An inhibitor layer of acetylacetone (enol) (bound by Hacac + OH* → C5H7O2* + H2O) on disordered RuO<sub>2</sub> on Ru(0001) with an OH density of 3.8 nm⁻² (ruthenium native-oxide model) (slab cell with a surface area of 1.57 nm²) was studied in optB88-vdW//r²SCAN+rVV10 (remark: r2SCAN+rVV10 missed its lab check on layers' densities and losses; its electronic state is in doubt; one patch of a glass that a learned potential made; sensitive to the site), where its saturation coverage (until sites run out or further molecules gain over 1.2 eV less than the first) equals 2.5 molecules per nm².
Within r²SCAN+rVV10, HfO<sub>2</sub>:Ba (3.12 cat%) in the monoclinic P21/c phase with compensating V_O on 1.56% of sites (film constrained in plane to the (111) net of the polar phase, biaxially strained by +1%, own lowest-energy orientation, alloy modeled by one Hf<sub>31</sub>BaO<sub>63</sub> SQS) (remark: not checked against measurements) is found to have a mean static permittivity (at fixed strain) of 18.6, a static permittivity normal to the film (at fixed strain, with its long axis at about 55° to the film's normal, its twofold axis at about 55° to the film's normal and the normal within its obtuse angle) of 20.4, a mean optical permittivity of 4.72, a lowest principal static permittivity (at fixed strain) of 16.1, a middle principal static permittivity (at fixed strain) of 19.1 and a highest principal static permittivity (at fixed strain) of 20.5.
the reaction Ta(cyclo[CCHCHCHCH])(Cp)* → Ta(Cp)* + cyclo[CCHCHCHCH]* on Si-terminated TaSi2(10-12) was studied in harmonic transition-state theory on r²SCAN+rVV10//rev-vdW-DF2 (remark: the same calculation in rev-vdW-DF2 missed its lab check on barriers), where its log10 of the forward rate constant in s⁻¹ (200 °C) equals 2.4, its log10 of the forward rate constant in s⁻¹ (300 °C) equals 4.3, its log10 of the forward rate constant in s⁻¹ (400 °C) equals 5.7 and its log10 of the backward rate constant in s⁻¹ (300 °C, per site at unit coverages) equals 0.1.
Within r²SCAN, brittle cleavage parallel to the (01-12) crystallographic plane of carborundum (space group P6<sub>3</sub>mc) (4H stacking, atoms of the cut plane partitioned between the two halves, both ending in carbon) (remark: not checked against measurements; may depend on the slab's thickness; this cut was chosen for its relaxed work, and a flat one may break fewer bonds) is found to have a rigid work of separation (both faces together, unrelaxed) of 9.26 J/m² and a rigid work of separation per broken bond of 3.38 eV.
A Zr atom (in C7H12NZr; bonded to H, N and 5 C, and to O of the surface) of the adsorbed product of the step O-Zr(C5H5)(NMe2)2* → O-ZrH(C5H5)(NMe2)* + MeN=CH2 (earlier: ZrCp(NMe2)3 binds at O-H and loses NMe2 as HNMe2) on silanol-terminated SiO<sub>2</sub> (α-cristobalite, (101) face) with 4.9 single ≡Si–OH sites per nm² (θ = 0.61 nm⁻²) was studied in r²SCAN ΔSCF on r²SCAN+rVV10 geometries (remark: its lab check passed, but had no case like this; its calibration, in a metal, may not carry over; the product may have lower forms; less sure for a transition metal in a compound), where its core-level Zr 3d5/2 binding energy (from the vacuum level of the adsorbate-free surface, calibrated to one measured line) equals 186.61 eV.
Within LDA, wurtzite GaN with 4.17% Sb on the cation sublattice (σ = 0, single SQS configuration, Ga<sub>46</sub>Sb<sub>2</sub>N<sub>48</sub>) (remark: not checked against measurements) is found to have a static permittivity perpendicular to c (at fixed strain) of 11.87 and a static permittivity along c (at fixed strain) of 13.35.
Within r²SCAN+rVV10, the etch step (*Si)2(*SiBr)SiBr + HBr(g) → (*Si)(*SiBr)SiBr2 + *SiH (HBr breaking the Si-Si back bond) on Si(100)(2×1)-Br, one Br atop each dimer atom (A = 1.18 nm² per surface cell) is found to have a zero-point correction to the adsorption energy before reaction of 0.02 eV.
Within PBE0-D3(BJ)//ωB97X-D3(BJ), the gas-phase dissociative ionization e⁻ + ReI → Re + I⁺ + 2 e⁻ (remark: not checked against measurements; includes a large, rough spin-orbit shift; a ground state's spin is unsure) is found to have a thermochemical threshold energy at 0 K of 12.67 eV.
the reaction WOS<sub>2</sub>(g) + e⁻ → WS<sub>2</sub>⁻(g) + O(g) was studied in PBE0-D3(BJ)//ωB97X-D3(BJ) (remark: not checked against measurements), where its thermochemical threshold energy at 0 K equals 3.84 eV.
Within harmonic transition-state theory on rev-vdW-DF2, the elementary step CHCCHCCH* → CHCCH* + CHC* on Si-terminated PtSi(011) (b < a < c setting) (remark: this method missed its lab check on barriers; a much lower path may exist) is found to have a log10 of the forward rate constant in s⁻¹ (200 °C) of -9.3, a log10 of the forward rate constant in s⁻¹ (300 °C) of -5.3, a log10 of the forward rate constant in s⁻¹ (400 °C) of -2.4 and a log10 of the backward rate constant in s⁻¹ (300 °C, per site at unit coverages) of -2.6.
the Mo–Xe pair (neutral atoms, isolated) (lowest-lying state found, unrestricted orbitals) was studied in scalar-relativistic Hartree-Fock (remark: unlike r2SCAN's), where its net number of unpaired spins (0.4 Å apart) equals 4, its net number of unpaired spins (1.4 Å apart) equals 4 and its net number of unpaired spins (2 Å apart) equals 6.
An interstitial Ni atom in tetraboron carbide (space group Cm) was studied in DD-RSH-CAM (remark: a lower state may be missing; this method missed its lab check on levels), where its zero phonon line (hole capture at charge 0) equals 2.10 eV, its relaxation energy (hole capture at charge 0) equals 0.35 eV, its mean phonon energy (hole capture at charge 0) equals 79 meV, its lower bound on the Huang Rhys factor (hole capture at charge 0) equals 4.4, its classical barrier to nonradiative capture (hole capture at charge 0) equals 2.18 eV and its emission peak if radiative (hole capture at charge 0) equals 1.75 eV.
a onefold-coordinated O atom bonded to a single Hf near the interface of amorphous HfO<sub>2</sub> on monolayer WSe<sub>2</sub> (1.3 Å from interface 1 on the amorphous HfO<sub>2</sub> side) was studied in HSE06+D3(BJ) (remark: one site in one model; one charge is only metastable; this method missed its lab check; includes rebonding), where its vertical level above valence band of monolayer WSe2 (charge 0 to -1) equals 1.46 eV, its relaxation energy after the vertical transition (charge 0 to -1) equals 1.50 eV and its mass-weighted displacement ΔQ between the charge states (0/-1) equals 14.2 amu^½ Å.
Within LDA on r²SCAN+rVV10 geometries, a free-standing (001) film of 6 cation layers cut from polar orthorhombic (Pca21) HfO2 (polar axis c, with 1 × (NH2⁻ added on the positive face and H⁺ added on the negative face) per 26 Å² cell) (remark: not checked against measurements) is found to have a surface energy (mean of both faces, relative to the crystal and free NH3 at 0 K) of 1.52 J/m2, an energy relative to the bulk monoclinic (P21/c) phase and free NH3 at 0 K of 463.6 meV per cation and an energy of the crystal that it was cut from relative to the bulk monoclinic (P21/c) phase of 48.6 meV per cation.
Within scalar-relativistic r²SCAN, the Ar–Sb pair (neutral atoms, isolated) (lowest-lying state found, unrestricted orbitals) is found to have an expectation value of S² (0.25 Å apart) of 0.75, an expectation value of S² (0.3 Å apart) of 0.78, an expectation value of S² (0.35 Å apart) of 0.75, an expectation value of S² (0.4 Å apart) of 0.75, an expectation value of S² (0.45 Å apart) of 0.76 and an expectation value of S² (0.5 Å apart) of 3.76.
A surface Ru atom (bonded to 9 Ru, and to C of the adsorbate; 0.1 Å above the adsorbate-free surface's top heavy atom; one of 2 alike) beside intact adsorbed W(CO)6 on clean (0001) surface of ruthenium (θ = 0.99 nm⁻²) was studied in PBEsol ΔSCF on r²SCAN+rVV10 geometries (remark: its lab check passed, but had no case like this; at best metastable, as a reacted form is lower), where its core-level Ru 3d5/2 binding energy (from the Fermi level, calibrated to one measured line) equals 279.70 eV and its core-level Ru 3d5/2 binding-energy shift (relative to the substrate's own line) equals -0.29 eV.